Simulation summary

antimony cluster (n = 2) on a bare AlN(10-10) substrate, best structure from the search, no reaction with the substrate; r2SCAN+rVV10 (remark: this method missed its lab check); binding energy per atom against isolated adatoms (positive if bound) 0.71 eV; energy to detach one atom as an isolated adatom 1.43 eV; binding energy per atom against free atoms (positive if bound) 3.02 eV
gas-phase dissociative electron attachment e⁻ + CH3CF=CH2 → CH2=CF⁻ + CH3, parent molecule: 2-fluoropropene; r2SCAN-D4//ωB97X-D3(BJ) (remark: not checked against measurements); thermochemical threshold energy at 0 K 2.92 eV
the reaction cyclo[C(CH2CH3)(SiCl)CHCHCHCH]* → cyclo[C(CH2CH3)(Si)CHCHCHCH]* + Cl* on Si-terminated IrSi(011) (axes b < a < c); optB88-vdW//rev-vdW-DF2 (remark: not checked against measurements); reaction energy (each species adsorbed separately) -0.01 eV
bare Si(100), with buckled dimers (p(2×2)), band of the rock of CH3 bonded to C (mixed with the C-C stretch of CH3 bonded to C; rock of CH3 bonded to N; the 2nd highest in wavenumber of 4 such; 5 modes per cell) at the reacting site after the step Hf(NEtMe)4 → Hf(NEtMe)3* + NEtMe*, 1.2 nm² cell; GGA-PBEsol (remark: not checked against measurements; the product may have lower forms); infrared intensity (per cell, field normal to the surface) 0.8 km/mol
monoclinic ZrO2 (P21/c) with compensating vacancies on 1.56% of the O sites and 6.25 cat.% Al successively filling adjacent cation planes perpendicular to the b axis of the polar phase, Zr30Al2O63 supercell, zero stress; r2SCAN+rVV10; effective coordination number of Al 4.6; mean bond length of Al 1.886 Å; effective coordination number of Zr 6.5; mean bond length of Zr 2.132 Å; effective coordination number of O 3.3; mean bond length of O 2.115 Å
an O vacancy near the interface of amorphous ZrO2 on amorphous Al2O3, 4.2 Å into the amorphous ZrO2 from interface 1, at a site bonded to 3 Zr, Fermi level at the VBM of amorphous ZrO2, against O2 molecules; HISS (remark: one site in one model; a nearby site is lower; a lower state of another sort isn't counted; a lower structure may be missing; not checked against measurements); formation energy (charge +2) -3.26 eV
hydrogen-terminated Si-face 4H-SiC(0001) surface (one H on each surface Si), band of the rock of CH3 bonded to Si (the highest in wavenumber of 3 such; 3 modes per cell) at the reacting site after the step Si-H* + SiMe3(NMe2) → Si-SiMe3* + HNMe2, cell area 1.0 nm²; GGA-PBEsol (remark: the product may have lower forms); harmonic wavenumber (intensity-weighted mean) 820 cm-1
α-cristobalite SiO2(101) surface with 4.9 single silanol groups per nm², Mo atom (in Cl3H3MoN2; bonded to N and 3 Cl, and to O of the surface) of the adsorbed product of the step O-MoCl4* + N2H4 → O-MoCl3(NHNH2)* + HCl (earlier: MoCl5 binds at O-H and loses Cl as HCl), adsorbate coverage of 0.61 per nm²; r2SCAN+rVV10 (remark: the product may have lower forms); bond length Mo-N 1.97 Å; shortest bond length Mo-Cl 2.26 Å; longest bond length Mo-Cl 2.43 Å; bond length Mo-O (to the surface) 1.86 Å; height above the adsorbate-free surface's top heavy atom 1.4 Å
amorphous InGaZnO4 with 6.9 OH per nm², reaction O-GaCl2* + H2O → O-GaCl(OH)* + HCl (co-reactant's ligand exchange; following O-H* + GaCl3 → O-GaCl2* + HCl; the grafted Ga is bonded to one O and one OH of the surface), 1.16 nm² cell; transition-state theory on HSE06-D3(BJ)//r2SCAN+rVV10 (remark: r2SCAN+rVV10 missed its lab check on barriers; one patch of a glass that a learned potential made; the barrier may be largely the molecule's release from another site; the products lie above the transition state); log10 of the rate constant of crossing the barrier in s⁻¹ (from the adsorbed state, 300 °C) 4.1; log10 of the rate constant of crossing the barrier in s⁻¹ (from the adsorbed state, 400 °C) 5.5
the transition state of the gas-phase silylation Hf(N(CH3)2)4 + SiH4 → Hf(N(CH3)2)3(SiH3) + HN(CH3)2, singlet path; ωB97X-D3(BJ); magnitude of the imaginary frequency 1357 cm-1; Hf-H distance (additional bond between the two reactants) 2.17 Å; Hf-H Mayer bond order (additional bond between the two reactants) 0.18; total Hirshfeld charge on the first reactant's atoms 0.16 e
HF-assisted B–F bond hydrolysis in aqueous [B(OH)3-F]⁻, 3 extra explicit H2O, [etchant] = 1 M, dissociative mechanism; PBE0-D3(BJ)/SMD//B3LYP-D4 (remark: this method missed its lab check); Gibbs energy of the reactant complex relative to the separated reactants (25 °C) 4.5 kJ/mol; Gibbs energy of the first transition state relative to the separated reactants (B-F breaks and H transfer, 25 °C) 33.1 kJ/mol; Gibbs energy of the first intermediate relative to the separated reactants (with the bond broken and nothing in its place, 25 °C) -5.9 kJ/mol; Gibbs energy of the second transition state relative to the separated reactants (2 H transfers, 25 °C) 16.5 kJ/mol; Gibbs energy of the second intermediate relative to the separated reactants (with the bond broken and nothing in its place, 25 °C) -7.7 kJ/mol; Gibbs energy of the third transition state relative to the separated reactants (B-O forms, 25 °C) 29.8 kJ/mol
clean bixbyite In2O3(111), reaction In* + iPrOH(g) → In(OiPr)* + H* (on O) at a top In atom (originally bonded to 5 O), 1.78 nm² surface cell; RPBE//r2SCAN+rVV10 (remark: not checked against measurements; a state may be metastable); reaction energy of the ligand's uptake 0.17 eV